First-principles data

Q: What does r²SCAN give for a Si dangling bond (backed by three O) with added H near the interface of SiO2 on Si(110) (4.3 angstroms inside the SiO2 (amorphous) from interface 2) (remark: one site in one model; this method missed its lab check)?
A: The length of the Si-H bond, charge 0 is 1.462 Å, the ν̃_harm(Si-H), charge state 0 is 2335 1/cm, the anharmonic Si-H stretch vibration wavenumber, q = 0 is 2272 1/cm, the harmonic ν(Si-D) at q = 0 is 1680 1/cm and the anharmonically corrected Si-D stretch wavenumber for charge state 0 is 1647 1/cm.

Q: What does r²SCAN give for an N vacancy with added 2 H near the interface of Si3N4 on Si(001) (0.1 angstroms inside the silicon from interface 1) (remark: one site in one model; this method missed its lab check)?
A: The length of the Si-H bond, charge 0 is 1.491 Å, the ν̃_harm(Si-H), charge state 0 is 2125 1/cm, the anharmonic Si-H stretch vibration wavenumber, q = 0 is 2040 1/cm, the harmonic ν(Si-D) at q = 0 is 1529 1/cm and the anharmonically corrected Si-D stretch wavenumber for charge state 0 is 1485 1/cm.